AlSc3N4 in I4/mmm, at 2.5 GPa by r2SCAN → a 4.423 angstrom, lattice parameter c 8.715 angstrom, ρ_calc 4.245 g/cm³, average nearest-neighbor distance 2.144 angstrom, minimum distance from N to its nearest neighbors 2.075 angstrom, maximum distance from N to its first-shell neighbors 2.282 angstrom